{"formula": "H2(ads) on CH2CHCH2-precovered Mo(321) with a CH2CHCH2 areal density of 2.7 × 10^14 cm⁻²", "case": "slab cell with a surface area of 1.11 nm²", "xc": "RPBE//rev-vdW-DF2", "remark": "the same calculation in rev-vdW-DF2 missed its lab check on clean surfaces; it may split as it lands", "change in E_ads with respect to the pristine surface (positive = less strongly bound) [eV]": 0.24}